Ca3W2N6 (space group I4/mmm) | SevenNet-l3i5 (machine-learned potential) | frequency of the lowest Γ-point optical mode (negative values denote imaginary frequencies) -72.04 cm-1